First-principles data

formula & symmetry & theory & electron effective mass m* [m0] & observed \\
\hline
CuK3O & #221 & DFT-r2SCAN & 0.41 & - \\
Mn2KAsS & #107 & DFT-r2SCAN & 1.37 & - \\
BiSBr & Pnma & DFT-r2SCAN & 0.48 & - \\
Pb4Se3Cl2 & #164 & r2SCAN+rVV10 & 0.28 & - \\
Ca3GeSe4 & #31 & r2SCAN+rVV10 & 0.29 & - \\
CoSr2SeO6 & #225 & DFT-r2SCAN & 0.34 & - \\
Cd3PCl3 & #164 & r2SCAN+rVV10 & 0.28 & - \\
BiIBr2 & C2/m & r2SCAN+D3 & 0.50 & - \\
NbS2Br2 & #2 & r2SCAN+rVV10 & 1.48 & - \\
AgLuS2 & #109 & DFT-r2SCAN & 0.29 & - \\
RuSc2NiTe2 & #122 & r2SCAN+rVV10 & 0.91 & - \\
cubic CrN & - & DFT-r2SCAN & 0.22 & - \\
KCu2VSe4 & Ama2 & DFT-r2SCAN & 4.05 & - \\
In2C3N6 & #12 & DFT-r2SCAN & 0.97 & - \\
AgI & #216 & r2SCAN+rVV10 & 0.21 & AgI (phase not stated): electron mass = 0.53 m_e (weighted average over directions) \\
HgCuSeBr & #51 & r2SCAN+D4 & 0.35 & - \\
LiGe2BrCl2 & #164 & r2SCAN+D4 & 0.07 & - \\
HgCuBiS3 & #7 & r2SCAN+rVV10 & 0.19 & - \\
Si12O23 & #1 & DFT-r2SCAN & 0.79 & - \\
MoHf2Li10N8 & #4 & DFT-r2SCAN & 1.05 & - \\
AlS & P63/mmc & r2SCAN+rVV10 & 0.55 & - \\
YTlO2 & #194 & DFT-r2SCAN & 0.67 & - \\
AlGaCu2Se4 & #82 & DFT-r2SCAN & 0.14 & - \\
Rb2Sb4O7 & #2 & DFT-r2SCAN & 0.93 & - \\
In2AlAsSe3 & P3m1 & DFT-r2SCAN & 0.13 & - \\
Mg2SrAs2 & #164 & HSE06 with spin-orbit coupling where it matters & 0.36 & - \\
VOBrCl & #5 & r2SCAN+rVV10 & 2.12 & - \\
CaGeTe2 & #166 & r2SCAN+rVV10 & 0.35 & - \\
Zn4KP3 & #166 & DFT-r2SCAN & 0.35 & - \\
BiGeSbO6 & P312 & DFT-r2SCAN & 0.44 & - \\
SrN6 & #70 & DFT-r2SCAN & 0.85 & - \\
Mn2Bi2Te5 & #164 & r2SCAN+rVV10 & 0.31 & - \\